crystal; method; remark; result
As dopant occupying Si site 1 in the amorphous Ti₀.₅₀Si₀.₅₀ contact film on Si (wide sample 4, neighboring atoms: 2 Ti and 4 Si); HSE06+SOC; -; "segregation energy relative to the bulk -1.47 eV; change in electron Schottky barrier height 0.057 eV"
atomic oxygen on a V monolayer on Fe/V(110) at a strain of -4.95%; r²SCAN (VASP); -; "O adsorption energy at 1/4 ML coverage -5.29 eV; differential adsorption energy of oxygen on going from 1/4 to 1/2 monolayer -4.22 eV; differential O chemisorption energy (1/2 → 1 ML) -3.13 eV"
a-Ti₀.₅₀(Si,Ge)0.50/Si₀.₅Ge₀.₅ (contact sample 10, dopant: Sb on Ge, plane 4, site 3, NN: 2 Ge, 2 Si); a tunnelling model on r²SCAN (VASP, relaxed, spin orbit: False); -; common logarithm of the specific contact resistance ρ_c in Ω·cm² -9.49
Σ9(221) boundary in cobalt with sulfur segregated to interstitial site 1; r2SCAN meta-GGA; -; "average segregation energy per defect -0.724 eV; boundary energy γ 0.653 J m⁻²; grain-boundary free volume 0.678 Å"
C for Ge in the film (site 1, with 3 Ti and 3 Ge as neighbours) at a contact of amorphous Ti0.50(Si,Ge)0.50 on Si0.5Ge0.5, sample 2; HSE06+SOC; -; "segregation energy relative to the bulk -0.219 eV; change in electron Schottky barrier height 0.102 eV"
a-Pt₀.₅₀Si₀.₅₀/Si interface model 3 with In_Si in plane 4 (site 4, 4 Si in the first shell); r²SCAN (VASP, relaxed, k points: 4, spin orbit: False); -; "segregation energy relative to the bulk -0.306 eV; change in electron Schottky barrier height -0.153 eV; excess volume introduced by the dopant 9.66 Å3"
O₂ on Pd(111) precovered with 1/4 ML O; r²SCAN (VASP); -; "O₂ dissociation energy barrier ΔE‡ 0.52 eV; O₂ dissociative adsorption energy E_ads -1.33 eV; work function before O₂ adsorption 5.78 eV"
O on Cu(111) under +1% strain; HSE06 (our DFT code, free layers: 2, k points: 12, layers: 4); may be unconverged; work function change at 1/4 ML 1.25 eV
F(H₃C)(H₃SiO)Si–OSiH₃ + HF; OrbMol (a learned potential, on PBE0 structures); -; "barrier 0.730 eV; energy of reaction -0.177 eV"
Mo Σ11(332) grain boundary; LDA (SIESTA, unrelaxed, minimal basis); -; specific resistance 0.5369 fΩ m²
Si hopping along Si³⁺-O-Si⁴⁺ at a Si(110)/SiO2 interface, model C (across 33: Si-O-Si 156°); PET-MAD (a learned potential); -; "formation energy with respect to the atom in crystalline silicon 3.79 eV; diffusion barrier 1.73 eV"
Σ27(115) grain boundary in Ir, second form, with its tight atom taken out; PET-MAD (a learned potential); -; "average segregation energy per defect -1.06 eV; boundary energy γ 1.97 J m⁻²; grain-boundary free volume 0.352 Å"
O adsorbed on monolayer Re on Pt(111) under +2% strain; r²SCAN (VASP); -; "O adsorption energy at 1/4 ML coverage -3.87 eV; differential adsorption energy of oxygen on going from 1/4 to 1/2 monolayer -3.56 eV"
Se hopping along Si⁴⁺-N(for O)-Si⁴⁺ in amorphous SiO2, model B (across 1: Si-O-Si 114°); r²SCAN (VASP, on a learned potential's structure); -; "site energy difference (final site minus initial site) -0.167 eV; diffusion barrier 0.59 eV"
Σ17(410) grain boundary in Mo with substitutional S at both the loose site and the tight site; LDA (SIESTA, on a learned potential's structure, single-ζ); -; specific resistance 1.006 fΩ m²
oxygen adsorbed on a single atomic layer of tungsten over iridium on platinum (111) subjected to +0.6% strain; r²SCAN (VASP, four layers); -; "O adsorption energy at 1/4 ML coverage -4.44 eV; work function change at 1/4 ML -0.37 eV"
form II of the (202̄3) grain boundary in Ru; PET-MAD (a learned potential); -; "boundary energy γ 1.65 J m⁻²; grain-boundary free volume 0.169 Å"
a-Ti₀.₃₃Si₀.₆₇/Si interface model 4 with S_Si in plane 2 (site 4, 4 Si in the first shell); HSE06+SOC; -; "segregation energy relative to the bulk -1.85 eV; change in electron Schottky barrier height -0.657 eV"
Sb migration along the O–Si⁴⁺–O path in a-SiO₂ containing an oxygen vacancy (around site 105, Si–O–Si angles 144° and 167°); HSE06 hybrid DFT; -; "formation energy with respect to the atom in crystalline silicon 3.44 eV; site energy difference (final site minus initial site) -0.628 eV"
a-Ti₀.₃₃(Si,Ge)0.67/Si₀.₅Ge₀.₅ (contact sample 3, dopant: In on Ge, plane 2, site 4, NN: 2 Ge, 2 Si); r²SCAN (our DFT code, unrelaxed, spin orbit: False); -; "segregation energy relative to the bulk -0.611 eV; change in electron Schottky barrier height 0.542 eV"
Σ3 twist (110) grain boundary in Co, second form, with its roomy atom taken out and its tight atom taken out; PET-MAD (a learned potential); -; "average segregation energy per defect -1.90 eV; boundary energy γ 1.14 J m⁻²; grain-boundary free volume 0.0698 Å"
C hopping along B(for Si⁰)-Si³⁺-O at a Si(001)/SiO2 interface, model A (entry 25: Si-Si 2.34 Å, Si-O-Si 140°); PET-MAD (a learned potential); -; "site energy difference (final site minus initial site) 4.68 eV; diffusion barrier 5.01 eV"
Ga for Si in plane 3 (site 1, with 4 Si as neighbours) at a contact of amorphous Ti0.50Si0.50 on Si, wide sample 6; r2SCAN meta-GGA; -; "excess volume introduced by the dopant 1.70 Å3; residual ΔE after dopant removal -8e-05 eV; size of the volume change retained after the dopant is taken out 0.048 Å3"
O hopping along O-Si⁴⁺-O in amorphous SiO2, model G (around 57: Si-O-Si 130° and 131°) at +3.0% strain; PET-MAD (a learned potential); -; "site energy difference (final site minus initial site) -0.225 eV; diffusion barrier 1.57 eV"